## NiCo2Mo (I4/mmm), V(Ni)[0] center, 32-atom simulation cell
MS1 results
density of states within about 0.4 eV of the Fermi level: 1.003 states/eV per atom

## Nb2MoCrN4 (Pm)
BEEF-vdW results
density of states within about 0.4 eV of the Fermi level: 0.344 states/eV per atom
largest spin moment on one atom: 2.230 μB

## Al3Cu2La3 (P2_1/m), Ni(Cu) center, sublattice concentration 1/8
DFT-HSE06 results
density of states within about 0.4 eV of the Fermi level: 0.587 states/eV per atom

## Pt4Rh4Ti3ScMg4 (P-42m)
MS-B86bl results
density of states within about 0.4 eV of the Fermi level: 0.523 states/eV per atom